DFT results

formula & case & theory & remark & result \\
\hline
otherwise adsorbate-free Si0.75Ge0.25(001) 2×1 surface, epitaxially strained to Si (−1.0%) & reaction H* + H* → H2(g) (recombinative desorption) at the two atoms of one dimer (Ge-H and Ge-H), 2.36 nm² slab cell & r²SCAN+rVV10 & one random arrangement of the alloy; other bonds change too; the surface rearranged as it relaxed & R(H-H) in the transition-state geometry, new bond 1.07 angstrom; transition-state interatomic distance of the Ge–H bond broken in the reaction, smaller of two values 1.70 angstrom; R(Ge-H) in the transition-state geometry, longer of the two bonds broken 1.99 angstrom; lower bound on ν_imag at the transition state 1157 cm^-1 \\
gaseous tricarbonyl(methylcyclopentadienyl)manganese (Mn(MeCp)(CO)3) & O atom (bonded to C; one of 3 alike), isolated molecule & RPBE ΔSCF on r²SCAN+rVV10 geometries & its lab check passed, but lacked some of these elements & O 1s photoelectron peak position on a vacuum-referenced binding-energy scale calibrated with one experimental line 538.56 eV; O 1s binding energy shift relative to O bonded to 2 H in gas-phase H2O -1.34 eV \\
vacancy-compensated Lu-doped Pca2₁ ZrO2, Lu on 6.25% of cation sites and vacancies on 1.56% of O sites & biaxially strained (+2%) (001) film, one Zr30Lu2O63 special quasi-random supercell, monodomain state, direction 1 the long axis and direction 3 the polar axis, with P measured from fluorite & r2SCAN & not checked against measurements & d33,f along the film normal -5.55 pm/V \\
the gas-phase dissociation AlOBr⁺ → AlBr + O⁺ & - & ωB97M-V//ωB97X-D3(BJ) & not checked against measurements & dissociation energy at 0 K 8.28 eV \\
isolated neutral K–Zn atom pair & lowest electronic state found, unrestricted calculation & scalar-relativistic r²SCAN & - & 2M_S at R = 0.2 Å 5; 2M_S at R = 0.25 Å 1; 2M_S at R = 0.3 Å 1; 2M_S at R = 0.35 Å 1; 2M_S at R = 0.4 Å 1; 2M_S at R = 0.45 Å 1 \\
polar orthorhombic Pca2₁ HfO2 with Y on an Hf site paired with a vacant O site at the 180° domain wall on (010) & with the tetragonal pattern reversed and the polar layers in register, which is locally Pbca, charge +1, defect at (0, 0, 0) and (0.25, -0.25, -0.25) of the non-polar parent's cell, 3-fold O site, one defect per 53 Å² of wall, wall moving with oxygen staying in its cation tetrahedron & LDA on r²SCAN+rVV10 geometries & not checked against measurements & DW migration barrier, defect-free, same wall area 1.975 eV \\
a-InGaZnO (In:Ga:Zn = 1:1:2) & O atom (bonded to 2 In and 2 Zn; 2.92 Å from the defect) at an O vacancy holding two H (charge +2; as one H on metal and a hydroxyl; the missing O was bonded to 1 In and 3 Zn; nearest metals Zn at 2.0 Å, Zn at 2.0 Å, In at 2.1 Å, Zn at 2.4 Å and Zn at 3.6 Å) & r2SCAN & not checked against measurements; a learned potential made the glass; without the cell's charged background, about 0.2 eV higher per unit of positive charge; with the core hole its sign may differ & ΔEB(O 1s, initial state) with respect to the pristine-film O average -0.06 eV; initial-state O 1s core-level shift (CLS) from the same atom's binding energy in the pristine structure 0.10 eV \\
low-density a-InGaZnO4 model with ρ = 4.75 g·cm⁻³ & O atom (bonded to 3 Ga; 3.30 Å from the defect) at interstitial H (charge +1; as a hydroxyl; nearest metals Ga at 2.3 Å, Ga at 2.6 Å, In at 2.7 Å, Ga at 2.9 Å and Ga at 3.1 Å) & r2SCAN & such values missed their lab check; a learned potential made the glass; includes a lasting rearrangement of the glass & NQCC C_Q for ¹⁷O 5.73 MHz; EFG asymmetry parameter η 0.10 \\